Calculated properties

SrNb2O6 (strontium metaniobate) in No. 14
functional: r²SCAN
E_f: -3.19 eV atom⁻¹

ordered Hf0.25Zr0.5Ti0.25Te2 in No. 10
functional: vdW-DF-C09
remark: doubtful: it includes the strain energy of another functional's geometry
E_f: -0.84 eV atom⁻¹

Ta2NbMo8 in C2/m
functional: PET-OMat-S (machine-learned potential)
E_f: -0.09 eV atom⁻¹

ErAgTe2 in P-421m
functional: PBEsol
E_f: -0.86 eV atom⁻¹